DFT results

PtPdTi₁₀ [C2/m]
functional: rev-vdW-DF2
remark: doubtful: it includes the strain energy of another functional's geometry
excess enthalpy over a mechanical mixture of Cmmm Ti₅Pd and Cmmm Ti₅Pt: -2.028 meV atom⁻¹

Al₃CuNi₃ [R3m]
functional: PBEsol+DMFT
largest paramagnetic-state d-shell local moment at long times: 0.340 μB
largest instantaneous d-shell magnetic moment: 1.030 μB
quasiparticle mass renormalization: 1.696